Computed values

slab model of the tetragonal Hf₀.₅Zr₀.₅O₂ (101) surface (P42/nmc, free-standing, 6 cation layers), indexed on a 3.6 × 3.6 × 5.2 Å cell, Hf and Zr in alternate planes, with 2 H2O taken up on each face, doped with 1 Ge for Hf per 45 Å² cell, dopants in the outermost cation layer at the face with the higher vacuum level before doping
functional: r2SCAN+rVV10
remark: not checked against measurements
solution energy (taking up rutile GeO2 and giving off monoclinic HfO2): -0.031 eV per Ge

substrate-free ZrO₂ film 6 cation layers thick, cut parallel to the (111) plane of the monoclinic P21/c crystal, bare, 1 Ge_Zr per 49 Å² cell, dopants in the middle layers
functional: one-shot HSE06 on r2SCAN+rVV10 orbitals and geometries
remark: not checked against measurements
solution energy (taking up rutile GeO2 and giving off monoclinic ZrO2): 1.129 eV per Ge